{"formula": "reaction Rh(cod)(Cp)* → Rh(cod)* + (Cp)* on Rh(111) precovered with 1.3 (Cp) per nm²", "case": "1.57 nm² cell, cod: 1,5-cyclooctadiene", "xc": "optB88-vdW//rev-vdW-DF2", "remark": "the same calculation in rev-vdW-DF2 missed its lab check on clean surfaces' barriers; the path may rise further; only an estimate, as no saddle converged", "activation barrier relative to the adsorbed reactant [eV]": 0.57}
{"formula": "surface reaction N₂H₄(ads) → 2 NH₂(ads) on Ir(111) with PF₃ preadsorbed at a coverage of 2.9 nm⁻²", "case": "simulation cell of 1.03 nm² in the surface plane", "xc": "optB88-vdW//rev-vdW-DF2", "remark": "the same calculation in rev-vdW-DF2 missed its lab check on clean surfaces' barriers; the barrier may be too low, as DFT didn't follow the whole path", "activation barrier relative to the adsorbed reactant [eV]": 0.28, "reverse activation energy relative to the separately adsorbed products [eV]": 1.28, "change in transition-state energy from the clean surface, with both energies relative to the gas [eV]": -0.04}